Within r²SCAN, the Si₄TaTi (010) surface in Amm2 (3.5 Å film) is found to have a work function of 4.72 eV.
the Ni₃Sb₂Sn₂ (001) surface in C2/m (10.4 Å film) was studied in GGA-PBE, where its work function equals 4.18 eV.
the MnP-type PdSi (010) surface in Pnma (6.9 Å film) was studied in GGA-PBEsol, where its work function equals 4.71 eV.
Within GGA-PBE, the B2 CuZn (110) surface (10.5 Å film) is found to have a work function of 4.71 eV.
A sheet of α-TiNI in Pmmn (2 layers) was studied in LDA (remark: doubtful: the k-mesh, or the interpolation on it, may be too coarse), where its work function equals 5.56 eV.
Within GGA-PBEsol, a (11-20)-oriented slab of Bi (about 12 Å thick, with Sn for the outermost Bi) is found to have a work function of 4.03 eV.
Within GGA-PBEsol, the (100) surface of InBAlAs3 in Imm2 (5.7 Å film) is found to have a work function of 4.65 eV.
Within r²SCAN+SOC, a 2D sheet of NbS₂ is found to have a work function of 6.21 eV.
the AsPTa (100) surface in C2/m (4.0 Å film) was studied in GGA-PBE, where its work function equals 5.27 eV.
the AsLiRh₂ (110) surface in Fm-3m (6.2 Å film) was studied in LDA, where its work function equals 4.17 eV.
The (110) surface of TaMo2 in Fmmm (5.3 Å film) was studied in GGA-PBE, where its work function equals 4.03 eV.
Sn substituting for Sb in a sheet of BiSbSeTe₂ (1 in 4) was studied in HSE06 (remark: doubtful: a missing or small moment may come from starting with too little spin, or none), where its work function equals 4.90 eV.
Within GGA-PBEsol, the P₂Zr (010) surface in Pnma (3.5 Å film) is found to have a work function of 4.47 eV.
In the lab, O3RuSr (Pnma) shows a work function of 5.3 eV. the O₃RuSr (001) surface in Pnma (11.1 Å film) was studied in GGA-PBEsol, where its work function equals 4.51 eV.
Experiment gives SnTe (cubic, Fm-3m) a work function of 5.4 eV (298 K). Within LDA, the rock-salt SnTe (110) surface (11.3 Å film) is found to have a work function of 4.59 eV.
Within GGA-PBEsol, the TeYb (001) surface in Fm-3m (6.2 Å film) is found to have a work function of 3.19 eV.
Within rVV10, a 2D sheet of ordered Ta₀.₇₅Nb₀.₂₅S₂ in P-3m1 (3 layers) is found to have a work function of 5.34 eV.
A (110)-oriented slab of AlNi (about 12 Å thick, with Si for the outermost Al) was studied in GGA-PBE, where its work function equals 4.91 eV.
the Li₂Si (11-20) surface in R-3m (8.6 Å film) was studied in r²SCAN, where its work function equals 3.24 eV.
Within optB88-vdW, the (100) surface of Si5C2Ge3 in I-4m2 (5.4 Å film) is found to have a work function of 4.97 eV.
Within RPBE, the CsCl-type CaCd (110) surface (10.7 Å film) is found to have a work function of 2.01 eV.
Within GGA-PBEsol, the (10-10) surface of Nb2CN in P-3m1 (7.8 Å film) is found to have a work function of 3.65 eV.
Within GGA-PBEsol, the As₂Nb (110) surface in C2/m (9.3 Å film) is found to have a work function of 4.97 eV.
Within revPBE, the NRe₂ (10-10) surface in P6₃/mmc (9.9 Å film) is found to have a work function of 4.82 eV.